Simulation summary

| Compound | Case | Method | Remark | Reaction energy ΔE for host + Nb(s) → Nb-substituted host + Ti(s) [eV] |
|---|---|---|---|---|
| Nb_Ti defect at a depth of 4.5 Å in Si-terminated C49-TiSi2(021) | b the longest axis and a the shortest | BEEF-vdW on rescaled rev-vdW-DF2 geometries | the same calculation in rev-vdW-DF2 missed its lab check on pure metals; the real surface would probably be partly covered by its own adatoms | 0.26 |